Simulation summary

Within r2SCAN on HSE06 geometries, Ge on Si's site next to Zn on Si's site in diamond cubic Si in Fd-3m (charge -1, spin 1/2, about Cs symmetry, nucleus: Ge with 3 Si at 2.38 to 2.39 Å and 1 Zn at 2.55 Å, part of the defect and with the most spin) (remark: sensitive to the k-mesh) is found to have an integrated spin magnetization in the atom's Voronoi volume of 0.274 electrons. Interstitial Fe in monoclinic HfO2 in P21/c (charge +1, spin 3/2, about Ci symmetry, nucleus: Hf with 7 O at 2.03 to 2.26 Å, 4.68 Å from the atom with the most spin, mean of 2 alike) was studied in HSE06, where its integrated spin magnetization in the atom's Voronoi volume equals 0.002 electrons and its Nd↑ − Nd↓ in the atom's PAW sphere equals 0.001 electrons. Within DD-PBE0 on HSE06 geometries, the complex formed by Ti incorporated on the Si sublattice and a vacant Si site in 4H-carborundum (4H polytype, charge -2, spin 1, on the hexagonal site of Si and the quasi-cubic site of Si, about Cs symmetry, nucleus: Si with 4 C at 1.84 to 1.91 Å, 3.65 Å from the atom with the most spin) is found to have an integrated spin magnetization in the atom's Voronoi volume of 0.003 electrons. A Cu interstitial defect in α-quartz silicon dioxide in P3₂21 (charge +2, spin 1/2, about C1 symmetry, nucleus: Si with 4 O at 1.57 to 1.69 Å, 2.76 Å from the atom with the most spin, the lower in isotropic coupling's size of 2 such) was studied in r2SCAN on HSE06 geometries, where its integrated spin magnetization in the atom's Voronoi volume equals -0.001 electrons.